DFT (r2SCAN) gives a (0001)-oriented Zr2Zn3Ga surface [R-3m] (remark: on the Zr side of (0001), next to Zr) an activation barrier Ea for dissociative adsorption of CH4(g) calculated with the r2SCAN functional of 0.824 eV, an energy barrier for CH4 dissociation from the molecularly adsorbed state (r²SCAN) of 1.08 eV, a transition-state energy ETS for dissociative adsorption of CH4 (r²SCAN) of 0.82 eV and a r2SCAN final-state (FS) energy of CH4 split into neighbouring adsorbates of -0.01 eV. DFT (r2SCAN) gives a (11-20)-oriented Chevrel-phase AgMo6S8 surface (remark: on (11−20), C next to Mo, H to Mo and S) an activation barrier Ea for dissociative adsorption of CH4(g) calculated with the r2SCAN functional of 1.217 eV, an energy barrier for CH4 dissociation from the molecularly adsorbed state (r²SCAN) of 1.48 eV and a transition-state energy ETS for dissociative adsorption of CH4 (r²SCAN) of 1.22 eV. DFT (r2SCAN) predicts that a (100)-oriented Sc4Sn2N surface [I4/mmm] (remark: on (100), next to Sc) has an activation barrier Ea for dissociative adsorption of CH4(g) calculated with the r2SCAN functional of 0.738 eV, an energy barrier for CH4 dissociation from the molecularly adsorbed state (r²SCAN) of 0.98 eV, a transition-state energy ETS for dissociative adsorption of CH4 (r²SCAN) of 0.74 eV and a r2SCAN final-state (FS) energy of CH4 split into neighbouring adsorbates of -0.60 eV. DFT (r2SCAN) predicts that a (111)-oriented TiGa2Al surface [P4/mmm] (remark: on (111), next to Ti) has an activation barrier Ea for dissociative adsorption of CH4(g) calculated with the r2SCAN functional of 1.371 eV and a transition-state energy ETS for dissociative adsorption of CH4 (r²SCAN) of 1.37 eV. DFT (r2SCAN) predicts that a (001)-oriented Lu4MnS7 surface [C2/m] (remark: on the second side of (001), C next to Lu, H to S) has an activation barrier Ea for dissociative adsorption of CH4(g) calculated with the r2SCAN functional of 1.73 eV, an energy barrier for CH4 dissociation from the molecularly adsorbed state (r²SCAN) of 1.97 eV, a transition-state energy ETS for dissociative adsorption of CH4 (r²SCAN) of 1.73 eV and a r2SCAN final-state (FS) energy of CH4 split into neighbouring adsorbates of 1.60 eV. DFT (r2SCAN) gives a (001)-oriented PbGd2O2 surface [I4/mmm] (remark: on the Gd side of (001), next to Gd) an activation barrier Ea for dissociative adsorption of CH4(g) calculated with the r2SCAN functional of 1.312 eV, a transition-state energy ETS for dissociative adsorption of CH4 (r²SCAN) of 1.31 eV and a r2SCAN final-state (FS) energy of CH4 split into neighbouring adsorbates of -0.62 eV. DFT (r2SCAN) predicts that the (0001) surface of Y3Pd2 [R-3] (remark: on (0001), C next to Y, H to Pd and Y) has an activation barrier Ea for dissociative adsorption of CH4(g) calculated with the r2SCAN functional of 0.543 eV, an energy barrier for CH4 dissociation from the molecularly adsorbed state (r²SCAN) of 0.77 eV, a transition-state energy ETS for dissociative adsorption of CH4 (r²SCAN) of 0.54 eV and a r2SCAN final-state (FS) energy of CH4 split into neighbouring adsorbates of -0.98 eV. DFT (r2SCAN) predicts that the (001) surface of SmZn2Ga2 [I4/mmm] (remark: on (001), C next to Sm, H to Ga and Sm) has an activation barrier Ea for dissociative adsorption of CH4(g) calculated with the r2SCAN functional of 0.814 eV, an energy barrier for CH4 dissociation from the molecularly adsorbed state (r²SCAN) of 1.08 eV, a transition-state energy ETS for dissociative adsorption of CH4 (r²SCAN) of 0.81 eV and a r2SCAN final-state (FS) energy of CH4 split into neighbouring adsorbates of 0.13 eV.